DFT results

r2SCAN+rVV10 gives a free-standing (110) slab of tetragonal (P42/nmc) ZrO2 with 8 cation layers (indexed in a 3.6 × 3.6 × 5.2 Å basis, double-sided H2O adsorption, 2 per side per 26 Å² cell) (remark: this method missed its lab check) a surface energy σ (mean of both faces, relative to the crystal and free H2O at 0 K) of -0.2 J m-2 and a ΔE_ads per H2O vs. the bare slab (exothermic if negative) of -1.872 eV. r2SCAN+rVV10//rev-vdW-DF2 gives the scandium trialuminide (111) surface [No. 221] (remark: not checked against measurements) a surface energy σ of 1.5 J m-2. r2SCAN+rVV10//rev-vdW-DF2 predicts that the hafnium monosilicide (111) surface [No. 62] (outer planes as cut: Hf/Si/Hf/Hf at depths of 0.0/0.1/0.4/0.7 Å, axes: 6.9 × 3.8 × 5.2 Å) (remark: not checked against measurements) has a surface energy σ (at mid-range chemical potentials) of 2.5 J m-2. LDA on r2SCAN+rVV10 geometries gives an unsupported (100) slab of rutile TiO2 (space group P42/mnm) containing 10 cation layers (adsorbate-free) (remark: not checked against measurements) a surface energy σ (mean of both faces) of 1.1 J m-2 and an unsigned vacuum potential jump ΔV_vac between opposite faces of 0.03 eV.